Simulation summary

C5H16Cl2MgO9P2 (P-1), (001) surface, ending in H over half a plane of H and H
functional: r2SCAN+rVV10
surface formation energy: 0.08 J m-2

(001)-oriented Rh4YSi2 surface (#62), terminated by 2 Rh over Y
functional: r2SCAN meta-GGA
surface formation energy: 1.83 J m-2

LaMgZn2 (Fm-3m), (111) surface, ending in half a plane of Mg over Zn
functional: r2SCAN meta-GGA
surface formation energy: 1.12 J m-2

(0001)-oriented Al2Pt3Sr surface (#191), terminated by a half-occupied layer of SrAl2 over 3 Pt
functional: r2SCAN meta-GGA
surface formation energy: 1.70 J m-2